| Compound | Symmetry | Case | Functional | Remark | V/N [Å³ per atom] |
|---|---|---|---|---|---|
| Ni<sub>2</sub>CuAg<sub>5</sub> | P2/m | - | EAM (force field) | - | 15.3 |
| YFe<sub>2</sub>Ga<sub>2</sub>C | P4/mmm | +1.5% biaxial strain in the (001) plane | r2SCAN | - | 13.7 |
| HgPbF<sub>6</sub> | R-3 | - | PET-OMat-S (machine-learned potential) | doubtful: it relaxed to a cell whose proportions differ from the given one's by over 8% | 18.0 |
| Y<sub>2</sub>CoNiSe<sub>6</sub> | R-3 | - | r2SCAN | - | 20.0 |
| Sc<sub>3</sub>ZrN<sub>4</sub> | Cmmm | - | PBEsol | - | 11.3 |
| Mn<sub>6</sub>N | P-31m | -1.6% biaxial strain in the (0001) plane | PBEsol | - | 9.5 |
| SbTe<sub>5</sub> | P2/m | - | OFR2 | - | 31.8 |
| trinickel aluminide | Fm-3m | - | HSE06 | - | 11.0 |
| ordered Cs<sub>0.5</sub>Rb<sub>0.5</sub>MgCl<sub>3</sub> | Fm-3m | - | PBEsol | - | 25.0 |
| Ca<sub>3</sub>Ga<sub>2</sub>P<sub>4</sub> | C2/c | - | r2SCAN | - | 22.3 |
| Rh<sub>2</sub>ZnSi<sub>2</sub> | P4/mbm | - | r2SCAN | - | 13.6 |
| Zr4P3N | Pm-3m | - | PBEsol | - | 16.5 |